Computed values

1. InGaZnO4 (R3m) with Ti on 25% of the Zn sites (3.1×10²¹ cm⁻³), crystal with Ga and Zn in separate layers, periodic array of neutral dopants, at the undoped r2SCAN lattice, no spin-orbit coupling: LAK on r²SCAN geometries (remark: not checked against measurements; dopant states pin the Fermi level, so the carrier count is an estimate; the valence band edge is ill-defined) shift on doping of the fourth-lowest level into which the valence band edge splits (majority spin) -0.447 eV, spectral weight of the fourth-lowest level into which the valence band edge splits (majority spin) 41 %, shift on doping of the fifth-lowest level into which the valence band edge splits (majority spin) 5.423 eV, spectral weight of the fifth-lowest level into which the valence band edge splits (majority spin) 18 %